| crystal | symmetry | system | functional | result |
|---|---|---|---|---|
| CaBi2S4 | I422 | - | MS2 | average electron effective mass 0.32 m_0 |
| Ba6MgPbO2 | Fm-3m | -1% biaxial strain in the (001) plane | r2SCAN+rVV10 | V/N 32.9 Å3/atom |
| FeNbGe₂ | Pmmn, No. 59 | +−+− spin arrangement | WC | highest spin magnetic moment among all atomic sites 1.962 Bohr magnetons; energy difference E − E(ferromagnetic start) 361.2 meV per Fe atom |
| NiCuAl | Imma, No. 74 | at a pressure of 6 GPa | rVV10 | V/N 12.4 Å3/atom |